DFT results

crystal & symmetry & case & method & largest atomic shift in the host crystal [angstrom] \\
\hline
MnZn₄Te₅ & Cm, no. 8 & neutral point defect Oᵢ, simulation box of 30 atoms & GGA-PBE & 0.620 \\
Ta₂NbN₃ & Pmc2₁, no. 26 & neutral point defect Bᵢ, simulation box of 24 atoms & GGA-PBE & 0.282 \\
TiSiC2 & P63mc & neutral H interstitial, 32-atom cell & GGA-PBE & 0.839 \\
SnPtSSe₃ & P3m1, no. 156 & neutral point defect Liᵢ, simulation box of 24 atoms & PBE+D3(BJ) & 0.309 \\
SiGe5N8 & I-4 & neutral O interstitial, 28-atom cell & r²SCAN & 0.595 \\
BaPbNb₂O₆ & P4/mmm, no. 123 & neutral point defect Nbᵢ, simulation box of 30 atoms & GGA-PBE & 0.832 \\
GeBi₂Te₄ & R3m, no. 160 & neutral point defect Liᵢ, simulation box of 28 atoms & rVV10 & 0.194 \\
ordered Zr₀.₇₅Hf₀.₂₅O₂ & Pmm2, no. 25 & neutral point defect V_O (site 5 of 6), simulation box of 24 atoms & r²SCAN & 0.093 \\
La3Sc2InN6 & P3m1 & neutral Cu interstitial, 36-atom cell & GGA-PBE & 0.724 \\
CdZn3SSe3 & R3m & neutral Li interstitial, 32-atom cell & LDA & 0.198 \\
Fe3Co2Ni & P4/mmm & neutral Co-on-Ni antisite, 24-atom cell & GGA-PBEsol & 0.018 \\
TiVO₃ & R3c, no. 161 & neutral point defect Oᵢ, simulation box of 40 atoms & LDA & 1.081 \\
Hf3NbO8 & I-42m & neutral O vacancy (4-fold site), 24-atom cell & GGA-PBE & 0.331 \\
rutile-type rhodium dioxide & - & neutral point defect Hᵢ, simulation box of 24 atoms & r²SCAN & 0.296 \\
NbSiC2 & P63mc & neutral Nb interstitial, 32-atom cell & GGA-PBEsol & 1.625 \\
K₂NaGaP₂ & C2/c, no. 15 & neutral point defect Ga_P, simulation box of 24 atoms & GGA-PBE & 0.156 \\
ordered Sn₀.₅Si₂.₅N₄ & Pm, no. 6 & neutral point defect Snᵢ, simulation box of 28 atoms & r²SCAN & 0.932 \\
NbW₂ReS₈ & Pmm2, no. 25 & neutral point defect Oᵢ, simulation box of 24 atoms & rev-vdW-DF2 & 0.113 \\
Ce₂LaO₃ & P3̄m1, no. 164 & neutral point defect Laᵢ, simulation box of 24 atoms & GGA-PBEsol & 1.983 \\
Nb₂CN & Imm2, no. 44 & neutral point defect Cᵢ, simulation box of 32 atoms & GGA-PBE & 0.156 \\
ScGa₂AlN₄ & P4̄2m, no. 111 & neutral point defect Gaᵢ, simulation box of 32 atoms & GGA-PBE & 1.130 \\
Na₂GaAlO₄ & Pc, no. 7 & neutral point defect V_O (site 4 of 4), simulation box of 32 atoms & GGA-PBEsol & 0.276 \\
Zn₂NCl & P3m1, no. 156 & neutral point defect Clᵢ, +2% biaxial epitaxial strain on (0001) (ordered-phase indexing), 36-atom simulation cell & PBE+D3(BJ) & 2.284 \\
thenardite (Na2SO4) & Fddd & neutral Na interstitial, 42-atom cell & r²SCAN & 0.446 \\
ZnSnCTe & R3m & neutral Sn-on-Zn antisite, 28-atom cell & GGA-PBEsol & 0.207 \\
GaAl4As5 & Imm2 & neutral Al interstitial, 30-atom cell & GGA-PBEsol & 0.374 \\
CoNiSi₄ & Pmmn, no. 59 & neutral point defect Coᵢ, simulation box of 24 atoms & GGA-PBEsol & 0.113 \\
germanium nitride & I4̄3d, no. 220 & neutral point defect Hᵢ, simulation box of 28 atoms & GGA-PBE & 0.117 \\
ordered Ge₀.₂₅Si₀.₇₅O₂ & Cmmm, no. 65 & neutral point defect Liᵢ, simulation box of 24 atoms & r²SCAN & 0.160 \\
Hf3ZrO8 & I-42m & neutral H interstitial, 24-atom cell & r²SCAN & 0.506 \\
Ge3Si13 & Cm & neutral H interstitial, 32-atom cell & GGA-PBE & 0.454 \\
Cr₃FeO₆ & R3, no. 146 & neutral point defect Liᵢ, simulation box of 40 atoms & GGA-PBE & 0.178 \\